Computed values

We ran HSE on a carbon divacancy ($\mathrm{V_{C}}$–$\mathrm{V_{C}}$) in 3C-silicon carbide in F$\bar{4}$3m, #216 (in its lowest form at each charge) (remark: not checked against measurements) and found that its CTL (+1/0) referenced to the valence band edge, cell volume changed hydrostatically by -1.5% is 1.825 eV, its CTL (+1/0) referenced to the valence band edge, cell volume changed hydrostatically by +1.5% is 1.796 eV, its charge transition level ε(+1/0) relative to the VBM at -2% biaxial strain in the (001) plane, most favorable defect orientation is 1.713 eV, its charge transition level ε(+1/0) relative to the VBM at +2% biaxial strain in the (001) plane, most favorable defect orientation is 1.541 eV, its thermodynamic transition level (+1/0) relative to the valence band maximum, uniaxial stress along [110] giving -1% strain, energetically preferred orientation is 1.743 eV and its thermodynamic transition level (+1/0) relative to the valence band maximum, uniaxial stress along [110] giving +1% strain, energetically preferred orientation is 1.779 eV.
We ran HSE on interstitial Re in diamond cubic Si in Fd-3m (in its lowest form at each charge) and found that its CTL (0/-1) referenced to the valence band edge, cell volume changed hydrostatically by -1.5% is 1.064 eV, its CTL (0/-1) referenced to the valence band edge, cell volume changed hydrostatically by +1.5% is 1.099 eV, its Fermi level above E$_V$ at which the stable charge state changes between 0 and -1, at -1% strain under uniaxial stress along [110] is 1.001 eV and its Fermi level above E$_V$ at which the stable charge state changes between 0 and -1, at +1% strain under uniaxial stress along [110] is 1.048 eV.
We ran HSE on interstitial H in monoclinic ZrO2 in P21/c (in its lowest form at each charge) (remark: not checked against measurements) and found that its CTL (+1/-1) referenced to the valence band edge, cell volume changed hydrostatically by -1.5% is 4.055 eV, its CTL (+1/-1) referenced to the valence band edge, cell volume changed hydrostatically by +1.5% is 4.016 eV, its ε(+1/-1) − E$_{VBM}$ at +2% biaxial (001) strain is 3.967 eV, its Fermi level above E$_V$ at which the stable charge state changes between +1 and -1, at -1% strain under uniaxial stress along [100] is 4.075 eV and its Fermi level above E$_V$ at which the stable charge state changes between +1 and -1, at +1% strain under uniaxial stress along [100] is 3.977 eV.
When the aluminum–lithium complex ($\mathrm{Al_{Hf}}$–$\mathrm{Li_{i}}$) in monoclinic hafnium dioxide (in its lowest form at each charge) is calculated with HSE (remark: the supercell may bias an open shell's anisotropy; not checked against measurements), the CTL (+1/0) referenced to the valence band edge, cell volume changed hydrostatically by -1.5% is 0.616 eV, the CTL (+1/0) referenced to the valence band edge, cell volume changed hydrostatically by +1.5% is 0.687 eV, the ε(+1/0) − E$_{VBM}$ at -2% biaxial (001) strain is 0.638 eV, the ε(+1/0) − E$_{VBM}$ at +2% biaxial (001) strain is 0.711 eV, the Fermi level above E$_V$ at which the stable charge state changes between +1 and 0, at -1% strain under uniaxial stress along [100] is 0.673 eV and the Fermi level above E$_V$ at which the stable charge state changes between +1 and 0, at +1% strain under uniaxial stress along [100] is 0.615 eV.